First-principles data

At the ωB97X-D3(BJ) level, the reactant-side complex (gas-phase protolysis, RuCl4 + H2O2 → Ru(OOH)Cl3 + HCl) (singlet) shows a Σq_Hirshfeld (atoms of reactant 1) of -0.10 e.